formula  functional  result
film of rhombohedral NaErS2 (10-14) on cubic Si (100), lattice match 4  r²SCAN+rVV10  shortest distance across 2.30 Å; interface dipole -1.58 eV
ZrNCl/PtTeS vdW heterojunction  r²SCAN+rVV10 with HSE06 band edges  electron barrier from the lower sheet into the upper 0.766 eV